Calculated properties

Sc3ZnIn (Cmcm) by r2SCAN -> magnetization M 0.39 μB/atom
Cs2K2OsO4 (C2/m) by r2SCAN -> magnetization M 0.00 μB/atom
Fr2Cl13 (P-1) by r²SCAN+rVV10 -> magnetization M 0.00 μB/atom
Eu4NiTi3O12 (P-1) by r²SCAN+U -> magnetization M 1.20 μB/atom
Zr2Mn5B4 (Fmmm) by r2SCAN -> magnetization M 0.00 μB/atom
CaMnO2Cl (C2/m) by r²SCAN+U -> magnetization M 0.00 μB/atom
Cs4CeF7 (C2/m) by r²SCAN+U -> magnetization M 0.08 μB/atom
Tl3W2Cl9 (P63/mmc) by r²SCAN+U+rVV10 -> magnetization M 0.00 μB/atom
Ta4Co4Ir5 (I4/m) by r2SCAN -> magnetization M 0.48 μB/atom
RbV2MoO8 (P-1) by r²SCAN+U -> magnetization M 0.00 μB/atom
MnPd5Au6 (Cmmm) by r2SCAN -> magnetization M 0.41 μB/atom
RbIrCl6 (R-3m) by r²SCAN+rVV10 -> magnetization M 0.00 μB/atom